We ran SCAN+rVV10 on CsBiF₄ (space group C2) (remark: doubtful) and found that its hole eff. mass (directional harmonic avg.) is 2.422 m0.

When BaSrSbBr (space group R3m) is calculated with PBEsol, the hole eff. mass (directional harmonic avg.) is 0.490 m0, the Voigt–Reuss–Hill shear modulus is 12.94 GPa, the aggregate Young's modulus Y (VRH) is 32.86 GPa, the C11 is 45.93 GPa and the C12 is 17.73 GPa.

We ran r2SCAN+D3(BJ) on C₁₁H₂₀N₂O₃ (space group P1) (at p = 4 GPa) (remark: doubtful) and found that its hole eff. mass (directional harmonic avg.) is 3.397 m0.

When MgB₂Se₄ (space group I4/m) is calculated with r²SCAN, the hole eff. mass (directional harmonic avg.) is 0.548 m0, the Voigt–Reuss–Hill shear modulus is 24.66 GPa, the aggregate Young's modulus Y (VRH) is 60.02 GPa, the C11 is 55.35 GPa and the C12 is 18.64 GPa.